DFT results

According to DFT-r2SCAN, a Ga atom (bonded to 4 O at 1.81 to 1.87 Å) in In-Ga-Zn oxide (amorphous, 3:2:1 metal atomic ratio) (defect-free, quenched sample 1) (remark: such values missed their lab check; a learned potential made the glass) has a nuclear quadrupole coupling constant C_Q of ⁷¹Ga of -15.5 MHz and an asymmetry parameter η of the electric field gradient tensor of 0.60.

According to r2SCAN+rVV10, the reaction H* + H* → H2(g) (recombinative desorption) at the two atoms of one dimer (Si-H and Si-H) on otherwise clean Si(001)-2×1 in which one C atom sits in the nearest like top site that has no bond to the site (2.36 nm² cell) has a ΔE_ZPE of activation of -0.10 eV and a zero-point correction to ΔE_rxn, to the separated products of -0.16 eV.

At the LAK on r2SCAN geometries level, an O atom (bonded to 2 In and 1 Ga; to 2 In and 2 Ga without the defect; 2.42 Å from the defect) at an O vacancy (charge +2; the missing O was bonded to 1 In and 2 Ga; nearest metals In at 2.2 Å, Ga at 2.2 Å, Ga at 2.3 Å, In at 3.4 Å and Zn at 3.4 Å) in amorphous In-Ga-Zn oxide (In:Ga:Zn = 2:3:1) (remark: such values missed their lab check; a learned potential made the glass) shows an electric quadrupole coupling constant C_Q of the O-17 nucleus of 4.10 MHz.

According to PBE0-D3(BJ)//ωB97X-D3(BJ), the gas-phase ion-pair formation e⁻ + Pt(CO)3(NH3) → Pt(CO)2(NH3)⁻ (as loosely held pieces) + CO⁺ + e⁻ (remark: not checked against measurements) has a thermodynamic threshold energy at 0 K of 14.02 eV.

According to r2SCAN+rVV10, the reaction N-H* + SiMe3Cl → N-SiMe2Cl* + CH4 (first ligand exchange) on β-Si₃N₄(0001) surface with 6.0 NH₂/nm² and 6.0 NH/nm² (1.50 nm² cell) has a d(Si-N) of the new bond, product of 1.70 angstrom.

At the r2SCAN+rVV10//rev-vdW-DF2 level, atomic H adsorbed on Ir(111) precovered with 2.5 (EtCp) per nm² (1.61 nm² cell) (remark: the same calculation in rev-vdW-DF2 missed its lab check on clean surfaces) shows a formation energy w.r.t. H₂ gas of -0.56 eV.

According to HISS, extra O atom at an interstitial site near the SiO₂/Si₃N₄ interface (3.2 Å into the amorphous Si3N4 from interface 1, bonded to 2 Si at charge 0, bonded to 2 Si at charge -2) (remark: one site in one model; shallow levels aren't counted; probably a metastable form) has a q(E_F = E_CBM), a-Si₃N₄ of -2 e.

According to r2SCAN+rVV10, the reaction triazole → C2H3N3* (with its ring open; triazole = 1,2,4-triazole) on bare W(110) (1.13 nm² cell) has an interatomic N–N distance at the TS for a bond that breaks of 1.90 angstrom and a TS imaginary frequency (lower bound) of 447 1/cm.

According to r2SCAN-D4//ωB97X-D3(BJ), the gas-phase dissociative electron attachment e⁻ + Ta(CF3)Cl4 → TaCl4 + CF3⁻ (remark: not checked against measurements) has a thermodynamic threshold energy at 0 K of 0.60 eV.

At the DFT-r2SCAN level, the F–vacancy complex in Mo [Im-3m, cubic] (F next to 5 Mo) shows a shortest F-Mo interatomic distance of 2.17 angstrom and a distance from F to the nearest ideal Mo lattice site (vacant) of 1.07 angstrom.

At the ωB97X-D3(BJ) level, gaseous SiH2(CO) (name: carbonyldihydridosilicon) shows a zero-point energy of 0.611 eV, a lowest harmonic frequency of 277 1/cm and a highest harmonic frequency of 2184 1/cm.

At the r2SCAN with semicore states level, an O atom (bonded to 4 In at 2.10 to 2.24 Å) in amorphous In-Ga oxide (In:Ga = 3:1) (defect-free, quenched sample 4) (remark: such values missed their lab check; a learned potential made the glass) shows an electric quadrupole coupling constant C_Q of the O-17 nucleus of -1.96 MHz.

According to r2SCAN+rVV10, the reaction La* + en(g) → La(en)* (en = ethylenediamine) at a top La atom (originally bonded to 9 F) on LaF₃(0001) (1.33 nm² cell) (remark: not checked against measurements) has a reaction energy ΔE for taking up the ligand of -1.64 eV.

According to PBE0-D3(BJ)//ωB97X-D3(BJ), dissociative electron capture by gaseous TaF₅(CO) to give TaF₄(CO)⁻ and atomic fluorine (remark: not checked against measurements) has a thermodynamic threshold energy at 0 K of 3.32 eV.

At the HSE06-D3(BJ)//r2SCAN+rVV10 level, the etch step F2(g) → F (on a further Ge and a further Ge) + F (on its neighbour Si), with the surface's Ge-Ge parted (the first reaction of F2 near the Ge-Si back bond of (*Si)2GeF2; once the site has reacted with 1 F2) on (100)-(2×1) Si₀.₅Ge₀.₅ with one F on each dimer atom (at a site where one Ge atom starts bonded to F at 1.72, F at 1.77, Si at 2.39, Si at 2.40 Å, 1.22 nm² cell) (remark: r2SCAN+rVV10 missed its lab check on barriers; another bond may react more easily; one random arrangement of the alloy; the saddle may be that of another motion) shows a ΔE‡ relative to the adsorbed state of 0.07 eV, a transition-state energy vs. reactants at infinite separation of 0.03 eV, a reverse barrier of 5.05 eV and an E_a,overall (largest rise from any state to a later one) of 0.07 eV.

According to PBE0-D3(BJ)//ωB97X-D3(BJ), an intermediate of the gas-phase oxidative addition Ru(acac)2(CO) + SiH4 → RuH(SiH3)(acac)2(CO) (singlet, with both the old and the new bonds; acac: acetylacetonate) (remark: not checked against measurements) has a H − H(separated reactants) at 298 K of -75.6 kJ/mol.

According to PBEsol ΔSCF on r2SCAN+rVV10 geometries, a C atom (bonded to 2 H and 2 C) of gaseous ethylbenzene (PhEt) (isolated molecule) has a C 1s core ionization energy (vacuum-level reference, calibrated using one measured peak) of 290.66 eV and a ΔE_B(C 1s) relative to C bound to 4 H in CH₄(g) of -0.18 eV.

According to DFT-PBEsol, nitrogen at the Σ5 (310)[001] symmetric tilt grain boundary in fcc rhodium (one solute atom per 0.91 nm²) (remark: only its sign in r2SCAN was checked against measurements) has a ΔW_sep per solute atom (Rice-Wang), solute at the most stable site of either fracture surface, negative for embrittlement of -1.20 eV.

At the DFT-r2SCAN level, an O atom (bonded to 3 Ga; 2.39 Å from the defect) at an O vacancy holding one H (charge -1; as H on metal; the missing O was bonded to 2 In and 2 Ga; nearest metals Ga at 1.9 Å, Ga at 2.4 Å, In at 2.5 Å, In at 2.6 Å and In at 2.7 Å) in amorphous indium gallium oxide with an atomic In:Ga ratio of 1:2 (remark: such values missed their lab check; a learned potential made the glass; metals trap two of the electrons, and in HSE06 such forms are almost never as stable as charge +1) shows an electric quadrupole coupling constant C_Q of the O-17 nucleus of 3.09 MHz and an asymmetry parameter η of the electric field gradient tensor of 0.24.

At the PBEsol (partly with r2SCAN force constants) + T-matrix and Boltzmann transport level, Hf incorporated on the Ga sublattice in β-Ga₂O₃ [C2/m, monoclinic] (octahedral Ga site, charge +1, no free-carrier scattering, 1e20 defects/cm³, averaged over directions) (remark: the same calculation in r2SCAN missed its lab check on dopants that give free carriers; the defect's scattering is probably a little low) shows a phononic thermal conductivity k_ph at 200 K of 20.0 W/mK, a phononic thermal conductivity k_ph at 400 K of 10.1 W/mK and a phononic thermal conductivity k_ph at 600 K of 6.91 W/mK.

At the r2SCAN-D4//ωB97X-D3(BJ) level, gaseous Fe(dmbd) (name: (2,3-dimethylbutadiene)iron) (remark: not checked against measurements) shows a vertical ionization energy of 6.54 eV, an AIE of 6.25 eV and an EA (vertical) of 0.48 eV.

At the harmonic transition-state theory on rev-vdW-DF2 level, the reaction SiH3I* → SiH2I* + H* on Cu(111) (remark: this method missed its lab check on barriers) shows a log10 of the forward rate constant in s⁻¹ at 200 °C of 13.0, a log10 of the forward rate constant in s⁻¹ at 300 °C of 13.1, a log10 of the forward rate constant in s⁻¹ at 400 °C of 13.1, a 300 °C reverse rate constant per site at unit coverages, log10(k/s⁻¹) of 6.5 and a log10 of the reaction probability per gas-surface collision at 300 °C of 0.0.

At the harmonic transition-state theory on rev-vdW-DF2 level, CH₃N* dissociation to CH₂N* + H* on Ni-terminated δ-Ni₂Si(100) (cell axes ordered b < a < c) (remark: this method missed its lab check on barriers) shows a log10 of the forward rate constant in s⁻¹ at 200 °C of 6.3, a log10 of the forward rate constant in s⁻¹ at 300 °C of 7.4, a log10 of the forward rate constant in s⁻¹ at 400 °C of 8.2 and a 300 °C reverse rate constant per site at unit coverages, log10(k/s⁻¹) of 8.4.

According to r2SCAN with HSE06 band edges, W on In's site in bixbyite In2O3 [Ia-3] (on the 24d site with 6 O neighbours at a mean 2.19 Å, with the pure elements as reservoirs) (remark: a lower state may be missing; not checked against measurements) has a midgap formation energy of -3.98 eV and a stable charge state q at midgap E_F of 3 e.